Formula  Space group  System  Theory  Remark  Surface energy σ [J m⁻²]
Tb<sub>5</sub>AgTl<sub>4</sub>  P4/mmm, #123  (111) surface  DFT (r2SCAN)  -  0.9
Ag<sub>6</sub>Zn<sub>7</sub>  R-3m, #166  (01-12) surface  DFT (r2SCAN)  -  1.1
Na<sub>2</sub>EuGeS<sub>4</sub>  I-42m, #121  (100) surface  DFT (r2SCAN)  -  0.3
Sc<sub>5</sub>SbTe<sub>4</sub>  I4/m, #87  (310) surface  r2SCAN+rVV10  -  0.6
Cu<sub>2</sub>ZnSnSeS<sub>3</sub>  Cm, #8  (001) surface  DFT (r2SCAN)  may be polar  1.0
Cd<sub>4</sub>OSe<sub>3</sub>  P-43m, #215  (331) surface  DFT (r2SCAN)  -  0.5
Sc2RuZn3  R-3m  (11-23) surface  DFT (r2SCAN)  -  1.6
LiAl<sub>2</sub>NbO<sub>6</sub>  R3, #146  (10-14) surface  DFT (r2SCAN)  -  1.2
RbC<sub>3</sub>O<sub>3</sub>  C2/m, #12  (201) surface  r2SCAN+rVV10  -  0.2
orthorhombic LaScO3  Pnma  (101) surface  DFT (r2SCAN)  -  1.4
Al<sub>2</sub>Ti<sub>5</sub>N<sub>3</sub>  R-3m, #166  (10-11) surface  DFT (r2SCAN)  -  2.0
SrV2O6  Pnma  (011) surface  DFT (r2SCAN)  -  0.6
ScZr<sub>2</sub>In  I4/mmm, #139  (112) surface  DFT (r2SCAN)  -  1.4
CsBaBr3  R3c  (02-21) surface  r2SCAN+rVV10  -  0.3
Hf3ZnSi3  C2/m  (20-1) surface  DFT (r2SCAN)  -  1.5
BaLa2ZnO5  I4/mcm  (101) surface  DFT (r2SCAN)  -  1.1